Compound	Space group	Case	Theory	Remark	Result
Tb₃GaTe₂	Immm	-	HSE	without scattering by electrons; metallic, and in good metals electrons carry most of the heat; the lattice part leaves out scattering by electrons, so may be too high	HSE06 lattice thermal conductivity in the a direction at room temperature from the phonon BTE 10.68 W/(m·K); lattice thermal conductivity κb at room temperature from HSE06 BTE calculations 12.22 W/(m·K); lattice thermal conductivity along the c axis at room temperature (BTE, HSE06) 9.86 W/(m·K); isotopically pure mean κL at room temperature (HSE06, BTE) 11.03 W/(m·K); BTE-calculated κ_latt in the direction of easiest heat flow at room temperature (DFT-HSE06) 12.22 W/(m·K)
stannite Cu2ZnSiTe4	I-42m	-	Boltzmann equation in the hybrid HSE06	-	max/min LTC anisotropy at room temperature (DFT-HSE06 + BTE) 1.27; κL along the lowest-κ direction at room temperature (HSE06, BTE) 6.10 W/(m·K); mode-averaged phonon linewidth normalized by frequency at room temperature with the HSE06 hybrid functional 1.1 %; direction-averaged lattice thermal conductivity κ_lat at room temperature from the HSE06 phonon BTE 7.20 W/(m·K)
CuFe₂(PO₄)₃	P1̄	-	r²SCAN+U	-	bulk modulus B 117 GPa
Ag3Al4	R-3m	wavelength: 1064, thickness: 10	r²SCAN	-	b* value -1; CIELAB chroma C*ab 1; solar absorptance of a flat surface 22 %; visible light transmittance of a film 10 nm thick 13 %; width of the hyperbolic energy window 0.00 eV; polarization contrast in reflectance at 1064 nm 30 points
HfGeTe₃	Pnma	-	HSE	-	computed electronic band gap 0.55 eV
Li₂SrMg₂(0001)	R3̄m	-	r²SCAN	perhaps lowered by a distortion	specific surface energy 0.58 J/m2
bismuth vanadate (BiVO₄)	Pnna	-	r²SCAN+rVV10	-	formation energy from the elements -2.11 eV per atom
MgNi₃Si₂	Imm2	-	r²SCAN	-	bulk modulus B 154 GPa